Calculated properties

When yttrium atom replacing tungsten in a free-standing 2H-WS2 monolayer is calculated with HSE06 hybrid DFT (remark: such sites, shapes and spins missed their lab check), the d_min(Y–S) in charge state -1 is 2.60 Å, the Bader charge of Y for the defect in charge state -1 is 1.77 e, the net spin magnetic moment (q = -2) is 1 μB, the d_min(Y–S) in charge state -2 is 2.60 Å and the Bader charge of Y for the defect in charge state -2 is 1.74 e.